Relaxed structures from a DFT study of an ordered monolayer of the phosphonic acid C6H7O3P (R-PO(OH)2 → RPO3H* + H*, R = phenyl, H* on a surface anion) on bare tetragonal SrTiO3(001), SrO-ended

They can include metastable forms, forms that only their symmetry keeps from distorting, and reference structures, such as a clean host or a free molecule. Many lattices were held, and may come from another functional. Learned potentials proposed many of the starting structures, and made any amorphous part.

A slab (18 C, 21 H, 37 O, 3 P, 12 Sr and 8 Ti atoms), relaxed in rev-vdW-DF2 with the first 20 atoms held:
99
Lattice="5.5023 0 0 0 11.0046 0 0 0 36" pbc="T T F"
O 5.495 0.001 1
O 2.754 2.752 1
O 5.495 5.503 1
O 2.754 8.255 1
Sr 2.751 0.003 1.193
Sr 5.499 2.754 1.193
Sr 2.751 5.505 1.193
Sr 5.499 8.256 1.193
Ti 5.501 0.002 2.918
O 1.31 1.441 2.95
Ti 2.749 2.753 2.918
Ti 5.501 5.505 2.918
O 1.31 6.943 2.95
Ti 2.749 8.256 2.918
O 4.061 1.313 2.957
O 4.188 4.064 2.957
O 1.437 4.192 2.951
O 4.061 6.816 2.957
O 4.188 9.567 2.957
O 1.437 9.694 2.951
O 2.739 2.894 4.935
O 0.046 10.938 4.884
Sr 5.494 2.713 4.971
O 0.004 5.468 5.023
Sr 2.736 5.514 5.016
O 2.705 8.238 4.975
Sr 0.019 8.292 4.998
Sr 2.738 10.975 4.98
O 4.026 1.292 6.688
O 1.253 1.535 6.804
Ti 2.793 2.708 6.84
Ti 0.003 5.487 6.94
O 3.966 6.739 6.943
Ti 2.786 8.292 6.878
O 4.271 9.471 6.869
Ti 0.026 0.037 6.971
O 1.24 7.033 7.041
O 1.537 9.763 7.011
O 4.263 3.991 7.133
O 1.519 4.29 7.078
O 5.355 0.09 8.773
O 2.668 2.355 8.819
Sr 0.075 8.396 8.942
O 0.023 5.734 9.02
Sr 2.683 5.676 8.967
O 2.959 8.371 9.036
Sr 0.182 2.64 9.053
Sr 2.847 10.928 9.311
H 3.137 2.986 9.415
H 5.218 5.305 9.848
H 2.653 8.091 9.942
O 3.937 3.964 10.533
O 1.782 7.026 11.019
O 1.515 3.808 11.118
O 1.335 10.137 11.107
O 5.488 1.35 11.299
O 4.855 7.787 11.321
H 4.116 1.601 11.505
O 3.069 1.834 11.523
P 2.92 3.414 11.564
H 4.482 9.132 11.595
O 4.331 10.179 11.602
H 0.63 4.794 11.752
P 0.235 10.919 11.794
P 0.539 7.004 11.901
O 0.002 5.536 12.093
H 5.216 2.833 13.202
H 2.777 8.434 13.214
C 3.284 3.828 13.279
H 2.436 0.967 13.383
C 0.487 0.058 13.584
C 0.869 7.506 13.598
H 1.41 4.832 13.7
C 4.486 3.352 13.831
C 2.048 8.153 13.98
C 1.649 0.674 14.077
C 2.361 4.483 14.099
H 4.07 10.231 14.103
H 4.528 6.591 14.279
C 4.983 10.69 14.484
C 5.436 7.123 14.575
C 4.754 3.54 15.184
C 2.286 8.414 15.331
C 1.791 0.928 15.44
C 2.639 4.676 15.456
H 0.187 3.162 15.6
H 3.212 8.903 15.633
H 2.692 1.432 15.799
C 0.175 7.392 15.92
C 5.139 10.925 15.852
C 3.831 4.202 15.999
H 1.909 5.198 16.079
C 0.785 0.548 16.332
C 1.353 8.04 16.298
H 4.348 10.627 16.546
H 4.943 7.089 16.671
H 4.048 4.347 17.062
H 0.895 0.747 17.402
H 1.548 8.254 17.352

A slab (18 C, 21 H, 37 O, 3 P, 12 Sr and 8 Ti atoms), relaxed in rev-vdW-DF2 with the first 20 atoms held:
99
Lattice="5.5023 0 0 0 11.0046 0 0 0 36" pbc="T T F"
O 5.495 0.001 1
O 2.754 2.752 1
O 5.495 5.503 1
O 2.754 8.255 1
Sr 2.751 0.003 1.193
Sr 5.499 2.754 1.193
Sr 2.751 5.505 1.193
Sr 5.499 8.256 1.193
Ti 5.501 0.002 2.918
O 1.31 1.441 2.95
Ti 2.749 2.753 2.918
Ti 5.501 5.505 2.918
O 1.31 6.943 2.95
Ti 2.749 8.256 2.918
O 4.061 1.313 2.957
O 4.188 4.064 2.957
O 1.437 4.192 2.951
O 4.061 6.816 2.957
O 4.188 9.567 2.957
O 1.437 9.694 2.951
O 2.698 2.794 4.886
O 0.063 10.88 4.933
Sr 2.779 0.052 4.957
Sr 0.014 2.791 4.975
O 0.047 5.521 4.974
Sr 2.729 5.488 4.997
O 2.666 8.258 5.011
Sr 5.494 8.256 5.027
O 4.264 1.462 6.711
Ti 0.01 0.057 6.836
O 1.542 1.181 6.849
O 3.97 4.281 6.844
Ti 5.474 5.483 6.881
O 4.233 6.994 6.931
Ti 2.736 8.286 6.927
O 3.974 9.742 6.95
Ti 2.747 2.756 6.967
O 1.193 3.968 7.016
O 1.464 6.711 7.063
O 1.214 9.461 7.176
O 5.32 0.345 8.829
O 2.929 2.674 8.761
Sr 2.836 0.129 8.952
Sr 2.678 5.371 8.984
O 5.259 5.362 9.029
O 2.931 8.058 9.001
Sr 5.471 8.093 9.007
Sr 5.453 2.814 9.242
H 0.34 10.814 9.474
H 2.55 8.492 9.793
H 0.102 5.644 9.92
O 1.306 9.954 10.565
O 1.085 6.704 10.916
O 1.494 3.501 11.041
O 4.454 9.415 11.073
O 2.893 1.302 11.291
O 3.438 5.913 11.393
H 4.289 0.935 11.544
O 5.324 0.731 11.58
O 3.996 3.502 11.574
H 3.831 4.537 11.604
P 0.177 10.188 11.584
H 3.461 8.635 11.74
P 2.596 2.741 11.751
P 2.234 6.707 11.931
O 2.709 8.155 12.266
H 5.288 5.424 13.082
H 2.551 10.786 13.135
H 0.251 1.964 13.293
C 0.618 9.831 13.285
C 2.27 2.677 13.533
C 1.729 6.209 13.588
H 4.252 8.84 13.739
C 1.839 10.29 13.799
C 0.489 5.643 13.889
C 1.036 2.21 14.007
H 4.23 3.363 14.099
C 5.204 9.197 14.131
H 3.584 6.966 14.397
C 3.272 2.989 14.458
C 2.619 6.515 14.629
C 2.135 10.116 15.147
C 0.153 5.391 15.222
C 0.831 2.009 15.369
H 4.682 4.964 15.46
C 0.005 9.025 15.484
H 3.082 10.488 15.541
H 5.388 1.587 15.711
C 3.05 2.824 15.827
C 2.282 6.255 15.953
C 1.219 9.485 15.992
H 4.791 8.519 16.136
C 1.836 2.315 16.285
C 1.041 5.694 16.251
H 3.836 3.092 16.539
H 2.989 6.496 16.752
H 1.457 9.348 17.05
H 0.764 5.487 17.289
H 1.674 2.157 17.355

A slab (18 C, 21 H, 37 O, 3 P, 12 Sr and 8 Ti atoms), relaxed in rev-vdW-DF2 with the first 20 atoms held:
99
Lattice="5.5023 0 0 0 11.0046 0 0 0 36" pbc="T T F"
O 5.495 0.001 1
O 2.754 2.752 1
O 5.495 5.503 1
O 2.754 8.255 1
Sr 2.751 0.003 1.193
Sr 5.499 2.754 1.193
Sr 2.751 5.505 1.193
Sr 5.499 8.256 1.193
Ti 5.501 0.002 2.918
O 1.31 1.441 2.95
Ti 2.749 2.753 2.918
Ti 5.501 5.505 2.918
O 1.31 6.943 2.95
Ti 2.749 8.256 2.918
O 4.061 1.313 2.957
O 4.188 4.064 2.957
O 1.437 4.192 2.951
O 4.061 6.816 2.957
O 4.188 9.567 2.957
O 1.437 9.694 2.951
O 2.678 2.814 4.927
O 0.032 10.96 4.904
Sr 2.77 0.004 4.978
Sr 0.025 2.718 4.97
O 0.048 5.493 4.982
Sr 2.748 5.522 4.984
O 2.692 8.224 4.985
Sr 0.002 8.31 5.021
O 4.24 1.536 6.76
Ti 2.771 2.728 6.833
O 1.543 1.229 6.895
O 3.954 4.279 6.873
Ti 0.002 5.466 6.887
O 4.228 6.979 6.944
Ti 2.766 8.278 6.897
O 3.973 9.735 6.896
Ti 0.022 0.026 7.004
O 1.209 3.956 7.049
O 1.459 6.721 7.041
O 1.242 9.456 7.061
O 5.339 0.19 8.772
O 2.967 2.652 8.879
Sr 2.745 5.492 8.878
Sr 2.825 0.026 9.046
O 5.303 5.309 9.015
O 2.951 8.11 8.98
Sr 0.004 8.225 8.998
Sr 5.451 2.694 9.121
H 2.452 2.912 9.695
H 2.531 8.474 9.792
H 0.136 5.654 9.885
O 1.433 9.8 10.619
O 1.11 6.741 10.88
O 1.56 3.28 11.005
O 4.49 9.445 11.037
O 3.394 5.792 11.327
O 2.992 1.198 11.448
O 5.488 0.724 11.475
H 4.467 0.918 11.548
P 0.262 10.16 11.52
H 3.75 4.466 11.722
H 3.542 8.589 11.709
P 2.594 2.603 11.918
O 3.949 3.44 11.858
P 2.259 6.669 11.896
O 2.848 8.062 12.269
H 5.304 5.367 13.005
H 2.598 10.703 13.131
H 0.085 1.845 13.336
C 0.631 9.818 13.256
C 1.729 6.172 13.547
C 2.094 2.559 13.656
H 4.239 8.876 13.703
C 0.491 5.589 13.823
C 1.861 10.236 13.788
C 0.842 2.089 14.078
C 5.196 9.212 14.099
H 4.022 3.26 14.3
H 3.559 6.952 14.394
C 3.053 2.884 14.624
C 2.599 6.482 14.606
C 0.135 5.321 15.148
C 2.135 10.065 15.141
C 0.586 1.893 15.433
H 4.665 4.884 15.37
C 5.482 9.031 15.456
H 3.088 10.415 15.544
H 5.13 1.47 15.738
C 2.241 6.207 15.922
C 2.779 2.721 15.982
C 1.196 9.461 15.979
H 4.745 8.541 16.099
C 1.002 5.629 16.195
C 1.551 2.203 16.39
H 3.536 2.996 16.722
H 2.931 6.455 16.734
H 1.418 9.322 17.041
H 0.71 5.411 17.226
H 1.345 2.041 17.451

A slab (18 C, 21 H, 37 O, 3 P, 12 Sr and 8 Ti atoms), relaxed in rev-vdW-DF2 with the first 20 atoms held:
99
Lattice="5.5023 0 0 0 11.0046 0 0 0 36" pbc="T T F"
O 5.495 0.001 1
O 2.754 2.752 1
O 5.495 5.503 1
O 2.754 8.255 1
Sr 2.751 0.003 1.193
Sr 5.499 2.754 1.193
Sr 2.751 5.505 1.193
Sr 5.499 8.256 1.193
Ti 5.501 0.002 2.918
O 1.31 1.441 2.95
Ti 2.749 2.753 2.918
Ti 5.501 5.505 2.918
O 1.31 6.943 2.95
Ti 2.749 8.256 2.918
O 4.061 1.313 2.957
O 4.188 4.064 2.957
O 1.437 4.192 2.951
O 4.061 6.816 2.957
O 4.188 9.567 2.957
O 1.437 9.694 2.951
O 2.749 2.694 4.923
O 0.005 5.545 4.91
Sr 2.744 0 4.988
Sr 5.468 2.796 4.961
Sr 2.716 5.51 4.983
Sr 0.005 8.214 5.022
O 2.743 8.267 4.988
O 0.04 10.995 4.974
Ti 2.704 2.774 6.829
O 1.241 3.95 6.809
Ti 5.474 0.029 6.883
O 4.284 1.528 6.897
O 3.949 4.27 6.861
Ti 2.756 8.224 6.901
O 4.003 9.787 6.926
O 1.538 1.234 6.976
Ti 5.462 5.474 7.004
O 1.537 6.77 6.968
O 4.278 7.059 7.013
O 1.253 9.526 7.049
O 0.114 5.301 8.774
Sr 2.731 10.973 8.849
O 2.872 2.843 8.894
O 5.313 0.201 8.99
Sr 0.101 8.213 9.013
O 2.712 8.399 8.998
Sr 5.378 2.797 9.087
Sr 2.648 5.469 9.121
H 2.366 2.53 9.689
H 3.077 8.04 9.842
H 0.118 10.846 9.87
O 4.17 6.805 10.617
O 1.378 2.058 11.021
O 1.148 6.649 11.049
O 0.868 9.793 10.961
O 3.259 10.622 11.306
O 2.712 4.186 11.431
O 5.163 4.609 11.411
H 4.142 4.361 11.504
P 5.26 6.196 11.5
H 3.609 0.951 11.712
H 2.043 7.61 11.741
O 3.773 1.98 11.863
P 2.39 2.769 11.923
P 2.086 9.813 11.883
O 2.636 8.361 12.121
H 5.3 0.229 13.159
H 2.985 5.61 13.161
C 4.936 6.559 13.247
H 0.022 3.766 13.387
C 1.715 10.332 13.567
C 1.971 2.886 13.677
H 1.308 7.553 13.687
C 3.718 6.115 13.795
C 0.521 10.96 13.932
C 0.782 3.488 14.115
C 0.349 7.215 14.076
H 3.873 2.07 14.279
H 3.557 9.432 14.279
C 2.942 2.524 14.621
C 2.64 9.957 14.559
C 3.434 6.319 15.143
C 0.258 0.208 15.281
C 0.052 7.436 15.425
C 0.585 3.745 15.471
H 2.488 5.956 15.549
H 4.824 0.684 15.571
H 5.168 4.24 15.79
C 2.374 10.219 15.9
C 2.73 2.762 15.978
C 4.35 6.986 15.962
H 0.778 7.963 16.049
C 1.179 10.847 16.261
C 1.558 3.385 16.406
H 3.495 2.469 16.703
H 3.099 9.921 16.662
H 4.121 7.151 17.019
H 0.964 0.049 17.314
H 1.4 3.591 17.468

A slab (18 C, 21 H, 37 O, 3 P, 12 Sr and 8 Ti atoms), relaxed in rev-vdW-DF2 with the first 20 atoms held:
99
Lattice="5.5023 0 0 0 11.0046 0 0 0 36" pbc="T T F"
O 5.495 0.001 1
O 2.754 2.752 1
O 5.495 5.503 1
O 2.754 8.255 1
Sr 2.751 0.003 1.193
Sr 5.499 2.754 1.193
Sr 2.751 5.505 1.193
Sr 5.499 8.256 1.193
Ti 5.501 0.002 2.918
O 1.31 1.441 2.95
Ti 2.749 2.753 2.918
Ti 5.501 5.505 2.918
O 1.31 6.943 2.95
Ti 2.749 8.256 2.918
O 4.061 1.313 2.957
O 4.188 4.064 2.957
O 1.437 4.192 2.951
O 4.061 6.816 2.957
O 4.188 9.567 2.957
O 1.437 9.694 2.951
O 2.717 2.854 4.924
O 0.044 10.947 4.89
Sr 5.5 2.718 4.977
O 0.032 5.521 5.005
Sr 2.771 5.501 5.002
O 2.684 8.214 4.992
Sr 0.022 8.3 5.002
Sr 2.73 10.983 4.98
O 3.991 1.269 6.702
O 1.233 1.548 6.848
Ti 2.803 2.73 6.833
Ti 0.049 5.512 6.926
Ti 2.792 8.297 6.89
O 4.257 9.461 6.87
Ti 0.018 0.069 6.976
O 4.261 3.982 7.014
O 1.543 4.307 7.022
O 3.957 6.729 6.964
O 1.523 9.76 7.02
O 1.215 7.032 7.136
O 5.316 0.071 8.773
O 2.689 2.437 8.831
O 5.36 5.382 8.978
Sr 2.821 5.596 8.951
Sr 0.066 8.485 8.971
Sr 0.13 2.715 9.117
O 2.926 8.384 9.052
Sr 2.774 10.967 9.279
H 3.107 3.006 9.517
H 0.35 5.771 9.739
H 2.674 8.09 9.957
O 3.795 3.908 10.79
O 1.352 6.766 10.857
O 1.192 10.012 11.044
O 1.322 3.654 11.13
O 4.54 7.636 11.25
O 5.358 1.241 11.289
H 3.964 1.503 11.518
O 2.918 1.689 11.53
H 4.281 9.037 11.532
O 4.189 10.078 11.533
H 4.715 4.806 11.602
P 2.665 3.261 11.663
P 0.104 10.805 11.747
P 0.194 6.826 11.872
O 5.148 5.425 12.29
H 2.574 8.235 13.024
H 2.3 0.8 13.389
H 4.904 2.655 13.392
C 2.953 3.619 13.403
C 0.652 7.387 13.518
C 0.337 10.92 13.542
H 1.07 4.619 13.714
C 1.865 8.006 13.825
C 4.15 3.175 13.992
H 3.895 10.124 14.012
C 1.491 0.522 14.063
C 2.004 4.296 14.174
H 4.318 6.55 14.314
C 4.804 10.57 14.416
C 5.25 7.068 14.549
C 2.165 8.307 15.156
C 4.39 3.419 15.342
C 1.593 0.795 15.426
H 3.118 8.77 15.404
C 2.254 4.54 15.527
H 2.485 1.3 15.803
H 5.322 3.073 15.79
C 4.923 10.814 15.786
C 0.051 7.38 15.87
C 3.444 4.104 16.11
H 1.51 5.077 16.12
C 1.264 8.002 16.174
C 0.559 0.434 16.293
H 4.108 10.53 16.459
H 4.841 7.129 16.661
H 3.639 4.298 17.169
H 1.51 8.251 17.21
H 0.639 0.649 17.363

A slab (6 C, 7 H, 17 O, 1 P, 6 Sr and 4 Ti atoms), relaxed in rev-vdW-DF2 with the first 10 atoms held:
41
Lattice="5.5023 0 0 0 5.5023 0 0 0 36" pbc="T T F"
O 5.495 0.001 1
O 2.754 2.752 1
Sr 2.751 0.003 1.193
Sr 5.499 2.754 1.193
Ti 5.501 0.002 2.918
O 1.31 1.441 2.95
Ti 2.749 2.753 2.918
O 4.061 1.313 2.957
O 4.188 4.064 2.957
O 1.437 4.192 2.951
O 2.628 2.709 4.948
O 0.098 0.061 4.951
Sr 0.037 2.749 5.02
Sr 2.76 5.488 4.961
O 4.142 4.077 6.706
O 3.997 1.286 6.796
Ti 0.027 0.028 6.895
Ti 2.825 2.759 6.871
O 1.413 4.196 6.981
O 1.265 1.477 7.154
O 5.206 5.343 8.812
Sr 2.724 5.455 8.837
O 3.142 2.942 8.929
Sr 0.175 2.887 9.325
H 5.114 0.27 9.749
H 2.771 2.507 9.749
O 1.879 1.459 10.613
O 1.32 4.539 10.929
O 5.021 0.884 11.096
P 0.983 0.462 11.41
H 2.948 4.714 13.125
C 1.325 0.641 13.163
H 5.265 2.1 13.488
C 2.388 5.429 13.734
C 0.598 1.556 13.937
C 2.729 0.138 15.07
C 0.942 1.763 15.273
H 3.566 5.092 15.51
C 2.009 1.058 15.837
H 0.379 2.482 15.873
H 2.282 1.228 16.882

A slab (6 C, 7 H, 17 O, 1 P, 6 Sr and 4 Ti atoms), relaxed in rev-vdW-DF2 with the first 10 atoms held:
41
Lattice="5.5023 0 0 0 5.5023 0 0 0 36" pbc="T T F"
O 5.495 0.001 1
O 2.754 2.752 1
Sr 2.751 0.003 1.193
Sr 5.499 2.754 1.193
Ti 5.501 0.002 2.918
O 1.31 1.441 2.95
Ti 2.749 2.753 2.918
O 4.061 1.313 2.957
O 4.188 4.064 2.957
O 1.437 4.192 2.951
O 2.702 2.87 4.948
Sr 5.487 2.742 4.961
O 0.061 5.407 4.952
Sr 2.746 5.464 5.021
O 4.08 1.364 6.707
O 1.289 1.495 6.798
Ti 2.754 2.676 6.873
Ti 0.022 5.475 6.895
O 4.186 4.092 6.981
O 1.465 4.227 7.157
O 5.338 0.297 8.813
Sr 5.448 2.778 8.837
O 2.938 2.361 8.931
Sr 2.878 5.327 9.323
H 0.267 0.387 9.749
H 2.501 2.728 9.75
O 1.448 3.615 10.618
O 4.527 4.188 10.925
O 0.885 0.475 11.098
P 0.452 4.515 11.411
H 4.468 2.758 13.162
C 0.604 4.167 13.165
H 2.269 0.017 13.458
C 5.262 3.217 13.757
C 1.617 4.773 13.922
C 5.438 2.868 15.096
C 1.788 4.422 15.261
H 4.782 2.122 15.552
C 0.951 3.467 15.847
H 2.584 4.889 15.847
H 1.092 3.188 16.894

A slab (6 C, 7 H, 17 O, 1 P, 6 Sr and 4 Ti atoms), relaxed in rev-vdW-DF2 with the first 10 atoms held:
41
Lattice="5.5023 0 0 0 5.5023 0 0 0 36" pbc="T T F"
O 5.495 0.001 1
O 2.754 2.752 1
Sr 2.751 0.003 1.193
Sr 5.499 2.754 1.193
Ti 5.501 0.002 2.918
O 1.31 1.441 2.95
Ti 2.749 2.753 2.918
O 4.061 1.313 2.957
O 4.188 4.064 2.957
O 1.437 4.192 2.951
O 2.679 2.743 4.929
Sr 2.728 0.013 4.979
Sr 0 2.757 4.959
O 0.094 5.498 4.957
O 4.282 1.492 6.825
O 4.004 4.28 6.808
Ti 5.452 5.465 6.832
Ti 2.746 2.714 7.015
O 1.488 1.226 7.083
O 1.22 4.013 7.058
Sr 5.477 2.638 8.819
O 3.005 2.827 8.806
Sr 2.638 5.401 8.988
O 5.159 0.074 9.06
H 0.069 5.259 9.892
O 1.083 3.889 10.795
O 1.731 1.387 10.884
P 1.713 2.736 11.564
O 3.171 3.282 11.997
H 3.741 2.614 12.44
H 5.476 0.612 12.463
C 0.779 2.513 13.107
C 5.451 1.385 13.238
H 1.421 4.364 14.021
C 0.781 3.483 14.119
C 4.61 1.253 14.348
H 3.955 0.38 14.426
C 5.459 3.337 15.237
C 4.612 2.231 15.347
H 5.465 4.102 16.017
H 3.949 2.132 16.21

A slab (12 C, 14 H, 48 O, 2 P, 18 Sr and 12 Ti atoms), relaxed in rev-vdW-DF2 with the first 30 atoms held:
106
Lattice="-5.5023 11.0046 0 -5.5023 -5.5023 0 0 0 36" pbc="T T F"
O -5.509 0.001 1
O -0.007 0.001 1
O -8.251 2.752 1
O -2.748 2.752 1
O -5.509 5.503 1
O -8.251 8.255 1
Sr -5.506 -2.748 1.193
Sr -8.254 0.002 1.193
Sr -2.751 0.002 1.193
Sr -5.506 2.754 1.193
Sr -8.254 5.505 1.193
Sr -5.506 8.256 1.193
O -4.192 -4.062 2.95
Ti -2.753 -2.749 2.918
Ti -5.504 0.002 2.918
Ti -0.002 0.002 2.918
O -4.192 1.441 2.95
Ti -8.255 2.753 2.918
Ti -2.753 2.753 2.918
Ti -5.504 5.505 2.918
O -4.192 6.943 2.95
O -6.817 -1.438 2.957
O -4.065 -1.311 2.951
O -6.943 1.313 2.957
O -1.441 1.313 2.957
O -6.817 4.064 2.957
O -9.568 4.192 2.951
O -4.065 4.192 2.951
O -6.943 6.816 2.957
O -6.817 9.567 2.957
O -5.461 0.07 4.908
O -2.945 2.834 4.931
O -8.19 8.298 4.906
O -5.422 10.818 4.931
Sr -5.424 -2.674 4.955
Sr -2.816 -0.064 4.968
Sr -8.232 0.01 4.968
Sr -5.513 2.685 5.004
O -8.309 2.774 5.019
Sr -8.245 5.526 4.97
O -5.475 5.455 5.019
Sr -5.571 8.246 5.003
O -1.337 1.419 6.479
O -6.989 -1.262 6.73
O -9.52 6.773 6.725
O -4.142 -1.386 6.796
Ti -0.066 0.047 6.817
Ti -2.702 2.683 6.817
O -6.79 1.462 6.938
Ti -8.282 2.73 6.921
Ti -5.524 5.475 6.923
O -6.798 6.975 6.932
Ti -2.844 -2.782 7.021
Ti -5.53 -0.091 7.02
O -6.985 4.209 7.022
O -4.052 6.779 7.034
O -1.42 -1.258 7.112
O -4.018 1.337 7.11
O -9.7 4.031 7.192
O -4.231 4.065 7.196
O -5.506 -4.899 8.738
O -2.157 2.736 8.743
O -2.943 -2.786 8.883
O -5.537 -0.187 8.883
Sr -8.149 -0.146 8.851
Sr -5.503 2.609 8.882
Sr -8.408 5.601 8.855
Sr -5.651 8.255 8.877
Sr -2.92 -0.161 9.014
O -8.005 2.435 9.109
O -5.837 5.753 9.103
H -0.388 0.003 9.431
H -2.759 2.371 9.443
H -8.482 2.917 9.828
H -5.342 5.284 9.819
Sr -5.49 -2.734 9.983
O -9.576 4.079 10.54
O -4.174 4.21 10.529
O -1.009 -0.943 10.648
O -3.714 1.771 10.676
P -3.415 3.141 11.385
P -10.652 4.843 11.381
O -4.82 -4.679 11.507
O -1.929 3.464 11.495
H -6.129 7.731 12.23
H -6.017 2.167 12.295
C -4.217 3.151 13.003
C -5.197 9.535 12.994
C -5.528 2.666 13.138
C -5.684 8.223 13.101
H -2.573 4.134 13.989
H -9.788 5.682 14.04
C -3.595 3.764 14.097
C -10.158 4.657 14.124
C -6.215 2.809 14.343
C -5.614 7.536 14.311
H -7.24 2.44 14.434
H -5.983 6.509 14.379
C -4.28 3.899 15.307
C -10.097 3.973 15.341
C -5.59 3.43 15.429
C -5.066 8.164 15.434
H -3.789 4.377 16.158
H -9.677 4.468 16.22
H -6.128 3.545 16.373
H -5.012 7.628 16.384

A slab (12 C, 14 H, 48 O, 2 P, 18 Sr and 12 Ti atoms), relaxed in rev-vdW-DF2 with the first 30 atoms held:
106
Lattice="-5.5023 11.0046 0 -5.5023 -5.5023 0 0 0 36" pbc="T T F"
O -5.509 0.001 1
O -0.007 0.001 1
O -8.251 2.752 1
O -2.748 2.752 1
O -5.509 5.503 1
O -8.251 8.255 1
Sr -5.506 -2.748 1.193
Sr -8.254 0.002 1.193
Sr -2.751 0.002 1.193
Sr -5.506 2.754 1.193
Sr -8.254 5.505 1.193
Sr -5.506 8.256 1.193
O -4.192 -4.062 2.95
Ti -2.753 -2.749 2.918
Ti -5.504 0.002 2.918
Ti -0.002 0.002 2.918
O -4.192 1.441 2.95
Ti -8.255 2.753 2.918
Ti -2.753 2.753 2.918
Ti -5.504 5.505 2.918
O -4.192 6.943 2.95
O -6.817 -1.438 2.957
O -4.065 -1.311 2.951
O -6.943 1.313 2.957
O -1.441 1.313 2.957
O -6.817 4.064 2.957
O -9.568 4.192 2.951
O -4.065 4.192 2.951
O -6.943 6.816 2.957
O -6.817 9.567 2.957
O -2.938 2.837 4.933
O -10.939 5.38 4.888
O -8.221 8.283 4.898
Sr -5.414 -2.784 4.964
Sr -2.71 -0.096 4.963
O -5.435 0.1 4.965
O -8.287 2.752 5.022
Sr -5.523 2.751 4.996
Sr -8.291 5.536 4.968
O -5.472 5.457 5.003
Sr -2.775 5.504 4.993
Sr -5.582 8.314 5.016
O -1.374 1.403 6.503
O -9.515 6.773 6.741
O -4.151 -1.381 6.831
O -6.937 -1.268 6.772
Ti -2.704 2.672 6.82
Ti -5.493 -0.051 6.85
Ti -8.294 2.742 6.928
Ti -5.543 5.515 6.895
O -6.803 6.946 6.918
Ti -2.842 -2.769 7.028
O -1.423 -1.329 7.017
Ti -0.055 0.066 6.973
O -6.778 1.429 6.969
O -6.955 4.182 7.007
O -4.061 6.786 7.025
O -4.198 4.093 7.137
O -4.048 1.341 7.17
O -9.675 4.026 7.179
O -5.637 -5.041 8.712
Sr -8.158 -0.146 8.813
O -2.194 2.734 8.751
Sr -5.535 2.78 8.781
O -2.906 -2.811 8.882
Sr -8.459 5.613 8.924
Sr -5.684 8.267 8.905
O -5.562 -0.303 9.123
Sr -2.625 -0.183 9.071
O -7.99 2.426 9.076
O -5.84 5.709 9.113
H -2.868 2.363 9.371
H -5.25 0.3 9.836
H -8.504 2.899 9.781
H -5.33 5.291 9.849
Sr -5.53 -2.894 9.979
O -3.932 1.669 10.539
O -9.594 3.973 10.474
O -4.107 4.156 10.524
O -6.543 9.88 10.818
P -3.524 2.966 11.359
O -10.267 6.238 11.388
P -5.137 10.257 11.35
O -2.025 3.065 11.577
H -6.365 2.64 11.941
H -5.484 7.548 12.366
C -5.841 2.825 12.886
C -4.444 2.963 12.909
C -4.98 9.557 13.015
C -5.19 8.182 13.209
H -7.674 2.829 14.028
H -9.945 5.917 13.953
C -6.587 2.93 14.058
C -3.798 3.198 14.129
H -2.711 3.305 14.142
C -10.114 4.849 14.108
C -5.029 7.607 14.469
H -5.187 6.533 14.603
C -5.934 3.174 15.271
C -4.544 3.303 15.305
C -9.962 4.276 15.374
C -4.665 8.409 15.556
H -6.518 3.264 16.19
H -9.676 4.904 16.222
H -4.035 3.49 16.254
H -4.54 7.962 16.545

A slab (12 C, 14 H, 48 O, 2 P, 18 Sr and 12 Ti atoms), relaxed in rev-vdW-DF2 with the first 30 atoms held:
106
Lattice="-5.5023 11.0046 0 -5.5023 -5.5023 0 0 0 36" pbc="T T F"
O -5.509 0.001 1
O -0.007 0.001 1
O -8.251 2.752 1
O -2.748 2.752 1
O -5.509 5.503 1
O -8.251 8.255 1
Sr -5.506 -2.748 1.193
Sr -8.254 0.002 1.193
Sr -2.751 0.002 1.193
Sr -5.506 2.754 1.193
Sr -8.254 5.505 1.193
Sr -5.506 8.256 1.193
O -4.192 -4.062 2.95
Ti -2.753 -2.749 2.918
Ti -5.504 0.002 2.918
Ti -0.002 0.002 2.918
O -4.192 1.441 2.95
Ti -8.255 2.753 2.918
Ti -2.753 2.753 2.918
Ti -5.504 5.505 2.918
O -4.192 6.943 2.95
O -6.817 -1.438 2.957
O -4.065 -1.311 2.951
O -6.943 1.313 2.957
O -1.441 1.313 2.957
O -6.817 4.064 2.957
O -9.568 4.192 2.951
O -4.065 4.192 2.951
O -6.943 6.816 2.957
O -6.817 9.567 2.957
O -5.508 -5.454 4.89
O -8.167 2.738 4.929
O -2.767 2.761 4.929
Sr -5.541 -2.774 4.965
Sr -8.241 -0.017 4.976
O -5.489 0.014 4.996
Sr -2.707 0.086 4.981
Sr -5.494 2.751 4.976
Sr -8.294 5.449 4.998
O -5.583 5.496 4.972
O -8.283 8.198 4.977
Sr -5.487 8.274 4.96
O -1.567 -1.244 6.848
O -9.754 3.999 6.765
O -3.979 6.699 6.832
Ti -5.444 -0.015 6.882
O -1.241 1.547 6.902
O -4.285 4.01 6.894
Ti -11.003 5.501 6.924
Ti -5.5 5.543 6.857
Ti -8.248 8.249 6.859
O -4.3 -1.565 6.982
O -7.014 -1.194 6.968
O -3.992 1.218 7.001
Ti -8.271 2.761 6.991
Ti -2.726 2.802 7.037
O -9.453 6.745 7.034
O -6.712 7.047 7.001
O -6.706 1.478 7.092
O -6.98 4.279 7.1
O -5.564 10.881 8.707
O -8.526 2.731 8.793
Sr -5.437 2.824 8.777
Sr -5.544 -2.864 8.922
Sr -8.174 0.159 8.893
O -2.775 2.812 8.897
Sr -5.501 8.349 8.943
Sr -2.608 0.046 8.988
O -2.584 -2.546 9.102
O -5.298 -0.262 9.138
Sr -8.455 5.294 9.053
O -5.212 5.695 9.081
H -2.999 -2.989 9.878
H -5.632 0.251 9.911
H -5.669 5.286 9.853
O -4.246 -4.175 10.703
O -6.712 1.522 10.685
O -6.773 4.066 10.664
O -10.204 4.345 11.008
O -1.181 0.564 11.056
P -10.713 5.791 11.369
P -7.059 2.79 11.492
H -9.21 3.475 11.677
H -4.236 2.158 11.813
O -8.526 2.763 12.041
C -4.619 2.509 12.777
C -5.978 2.829 12.933
H -8.375 6.404 13.024
C -10.482 5.936 13.161
H -1.54 -0.006 13.612
H -2.679 2.376 13.71
C -9.217 6.219 13.696
C -3.733 2.628 13.847
C -0.554 0.21 14.03
C -6.44 3.263 14.183
H -7.497 3.51 14.308
C -4.203 3.062 15.09
C -9.032 6.277 15.078
C -5.554 3.375 15.256
C -0.369 0.269 15.413
H -8.042 6.503 15.485
H -3.511 3.155 15.93
C -10.11 6.053 15.939
H -1.216 0.096 16.082
H -5.923 3.71 16.228
H -9.966 6.102 17.02
